At the r2SCAN meta-GGA level, BiNaSeTe (space group P3m1) (P3m1 ordered phase, 17% dissimilar pairs) (remark: doubtful: it includes the strain energy of another functional's geometry) shows an E − E(P3m1 order, 33% unlike pairs) of 1.623 meV/atom.